Formula & Method & Shortest nearest-neighbour distance across the interface [angstrom] & Interface dipole potential step ΔV [eV] \\
\hline
CuAl$_{2}$(110)/AgInS$_{2}$(110), fit 2 & r²SCAN+rVV10 & 2.25 & -0.291 \\
PrCd(110)/ZnSe(110) & r²SCAN+rVV10 & 2.86 & -0.977 \\
Pd(111)/PdF$_{4}$(100) & r²SCAN+rVV10 & 2.05 & -4.91 \\
YMg(110)/CdTe(110) & r²SCAN+rVV10 & 2.89 & -0.445 \\
Al(111)/MgI$_{2}$(0001) & r²SCAN+rVV10 & 3.73 & 0.272 \\
LaBi(100)/GeAsSe(001) & r²SCAN+rVV10 & 3.27 & -0.404 \\
HfN(100)/Ag$_{2}$SiO$_{3}$(001) & r²SCAN+rVV10 & 1.96 & -1.88 \\
Al(100)/BaO$_{2}$(001) & r²SCAN+rVV10 & 1.70 & 0.486 \\
Au(111)/BaSrTi$_{2}$O$_{6}$(100) [perovskite (110)], fit 3 & r²SCAN+rVV10 & 2.32 & 1.15 \\
P4/nmm CaHCl(001) on Fd-3m Si(100), fit 2 & r²SCAN+rVV10 & 2.42 & -0.471 \\
ScRh$_{3}$(110)/NaYS$_{2}$(10-14), fit 2 & r²SCAN+rVV10 & 2.30 & 0.902 \\
TiTc(100)/ScVO$_{4}$(110) & r²SCAN+rVV10 & 1.89 & -1.79 \\
P4/mmm FePt(001) on Cmce Bi2TeO6(010) & r²SCAN+rVV10 & 1.87 & -1.09 \\
Fm-3m Al(100) on Immm K2PtS2(011), fit 2 & r²SCAN+rVV10 & 2.65 & 2.14 \\
Zr(10-10)/ZnV$_{2}$O$_{6}$(001) & r²SCAN+rVV10 & 2.02 & -0.820 \\
P-3m1 La2O2S(01-11) on Fd-3m Si(100) & r²SCAN+rVV10 & 1.70 & -2.35 \\